DFT results

formula	space group	case	functional	remark	surface energy [J/m²]
Ti2PdCu2	P4/nmm	(110) surface, 6.7 Å film	HSEsol	doubtful: it includes the strain energy of another functional's geometry	2.0
As1 Sc5 Se4	Immm	(100) facet, 7.6 Å thick layer	HSE	doubtful: it includes the strain energy of another functional's geometry	1.0
CrNi5	P-62m	(10-10) surface, 7.4 Å film	HSE	doubtful: it includes the strain energy of another functional's geometry	1.6
Cd1 Se1 Te1 Zn1	Cc	(010) facet, 4.3 Å thick layer	HSE	-	0.2
Cd2 S1 Se1	P3m1	(11$\bar{2}$0) facet, 8.4 Å thick layer	LDA	doubtful: it includes the strain energy of another functional's geometry	0.4
In2 Ti1	Cmmm	(100) facet, 8.5 Å thick layer	GGA-PBEsol	-	1.1
Ga3 Sr2	Cmcm	(001) facet, 10.8 Å thick layer	LDA	doubtful: it includes the strain energy of another functional's geometry	1.0
Al1 Ga2 In1 O6	C2/c	(001) facet, 7.8 Å thick layer	GGA-PBEsol	-	1.3
Ge4 La3 Pt2	C2/m	(010) facet, 8.7 Å thick layer	HSE12s	doubtful: it includes the strain energy of another functional's geometry	1.2
Cu2 Ta1 Zn3	P4/mmm	(110) facet, 4.0 Å thick layer	HSE	doubtful: it includes the strain energy of another functional's geometry	1.5
Rh2 Sr1 Zn1	R$\bar{3}$m	(11$\bar{2}$0) facet, 10.9 Å thick layer	r²SCAN	-	1.3
Au3Ag	P-6m2	(11-20) surface, 7.1 Å film	LDA	doubtful: it includes the strain energy of another functional's geometry	1.7
Fe1 Ni1 Ti4	P4/mmm	(110) facet, 8.4 Å thick layer	EAM (force field)	-	1.6
Be3N2	P63/mmc	(10-10) surface, 7.4 Å film	HSE	-	1.8
Cu2 Fe1 Pt1	P4mm	(110) facet, 5.7 Å thick layer	LDA	doubtful: it includes the strain energy of another functional's geometry	2.6
InAlPSb	P3m1	(11-20) surface, 10.6 Å film	r²SCAN	-	0.4
KN3	R-3m	(11-20) surface, 8.3 Å film	r2SCAN+rVV10	doubtful: it includes the strain energy of another functional's geometry	0.2
Al4 Ir2 Rh1 Ti1	R$\bar{3}$m	(11$\bar{2}$0) facet, 10.7 Å thick layer	HSE	not the ground state; doubtful: it includes the strain energy of another functional's geometry	1.8
Au1 Mg6 Zn1	I4/mmm	(100) facet, 4.6 Å thick layer	HSE	doubtful: it includes the strain energy of another functional's geometry	0.8
Bi1 Co1 Cu1 In1	Pmc2$_{1}$	(010) facet, 16.4 Å thick layer	HISS	doubtful: it includes the strain energy of another functional's geometry	0.4
Ag2 Ge1 Mg1 Se4	I$\bar{4}$	(100) facet, 5.9 Å thick layer	GGA-PBEsol	-	0.4
Au1 Cr1 Pd3	C2/c	(001) facet, 9.0 Å thick layer	r²SCAN	not the ground state; doubtful: it includes the strain energy of another functional's geometry	1.3
Au2 Pt1	P$\bar{3}$m1	(10$\bar{1}$0) facet, 12.2 Å thick layer	LDA	doubtful: it includes the strain energy of another functional's geometry	1.8
Cu1 Pt5	C2/m	(110) facet, 5.3 Å thick layer	HSEsol	doubtful: it includes the strain energy of another functional's geometry	2.3